## Nb4C3N2 (C2/m)
DFT-PBEsol results
density of states within about 0.4 eV of the Fermi level: 0.297 states/eV per atom
energy of mixing from Nb4N5 and Nb4C5 in the I4/m structure: -5.512 meV/atom

## ordered Ni3Ge0.5Si0.5 (P4/mmm, no. 123), neutral germanium vacancy defect, 32 atoms per supercell
DFT-PBEsol results
remark: doubtful
density of states within about 0.4 eV of the Fermi level: 0.764 states/eV per atom
spin polarisation near the Fermi level: -16.18 %

## ordered NbAs0.25P0.75 (Cm, no. 8), neutral phosphorus vacancy defect (site 2 of 3), 24 atoms per supercell
DFT-PBE results
density of states within about 0.4 eV of the Fermi level: 0.451 states/eV per atom

## Sn2Pb2SiGe5 (C2)
DFT (r2SCAN) results
density of states within about 0.4 eV of the Fermi level: 0.059 states/eV per atom

## Co3NiSi4 (R3), neutral Ni vacancy, 32-atom cell
DFT (r2SCAN) results
density of states within about 0.4 eV of the Fermi level: 0.346 states/eV per atom

## Nb4WCN4 (P3m1, no. 156), fluorine at the carbon position, 1 out of 4
r²SCAN+SOC results
density of states within about 0.4 eV of the Fermi level: 0.197 states/eV per atom

## Ta10NbV (C2/m, no. 12)
DFT-PBEsol results
density of states within about 0.4 eV of the Fermi level: 1.311 states/eV per atom
energy of mixing from Ta5Nb and Ta5V in the P2/m structure: 2.099 meV/atom

## Ge2Ti2Te5 (P-3m1, no. 164), aluminum at the germanium position, doped with 25% aluminum
DFT (LDA) results
remark: doubtful
density of states within about 0.4 eV of the Fermi level: 0.707 states/eV per atom

## Pt7PdGeSi7 (Pm, no. 6)
DFT-PBE results
density of states within about 0.4 eV of the Fermi level: 0.252 states/eV per atom

## PtSeTe (P3m1, no. 156), neutral tellurium-on-selenium antisite, 27 atoms per supercell
DFT-PBE results
density of states within about 0.4 eV of the Fermi level: 0.329 states/eV per atom

## Si2CGe (Pmm2, no. 25)
DFT (r2SCAN) results
density of states within about 0.4 eV of the Fermi level: 0.074 states/eV per atom

## cubic ReO3 (Pm-3m, no. 221), niobium at the rhenium position, 1 out of 8
r²SCAN+rVV10 results
remark: doubtful
density of states within about 0.4 eV of the Fermi level: 0.244 states/eV per atom

## NbMoSe3Te (P3m1, no. 156), sulfur at the selenium position (site 1 of 3), 1 out of 12
rev-vdW-DF2 results
remark: doubtful: the cells may differ in a second way, such as a distortion that only some of them made, so their differences needn't come from the stated change
density of states within about 0.4 eV of the Fermi level: 0.496 states/eV per atom

## ordered Na0.5Li0.5Pt2 (F-43m, no. 216), lead at the sodium position, 1 out of 4
optB86b-vdW results
density of states within about 0.4 eV of the Fermi level: 0.382 states/eV per atom

## tetragonal WSi2 (I4/mmm)
DFT (r2SCAN) results
density of states within about 0.4 eV of the Fermi level: 0.093 states/eV per atom

## KBa (Pm-3m, no. 221)
r²SCAN+D3(BJ) results
density of states within about 0.4 eV of the Fermi level: 1.407 states/eV per atom